compound	symmetry	case	experiment	theory	result
delta-tungsten mononitride	-	-	-	LDA+SOC	electronic DOS in a window of about ±0.2 eV centered on the Fermi energy 0.548 states/eV per atom; average Fermi velocity 6.386 10⁵ m/s
Ge2 Pt3	Cmcm, #63	+2.4% uniaxial strain along [010], other dimensions held	-	PBEsol	computed bandgap 0.00 eV
KInSn	F-43m	-	-	PBE	computed bandgap 0.00 eV
Ba1 F1 N1 Zn1	P4/nmm, #129	-	-	LAK	V/N 16.6 Å^3/atom
O4 Ti1 V1	P2₁/m, #11	-	-	PBE	net magnetic moment μ 0.17 μ_B/atom
Ga4PAs2Sb	Amm2	-	-	PBEsol	computed bandgap 0.00 eV
As1 Ga1 In1 P1	Pm, #6	-3% biaxial strain in the (100) plane	-	r2SCAN	E_strain 22.52 meV/atom; average of the two in-plane principal stresses (tension taken as positive) -5.180 GPa
2H-gallium phosphide	-	-	GaP (F-43m): bulk modulus 88.8 GPa	GFN1-xTB (tight binding)	K_0 69 GPa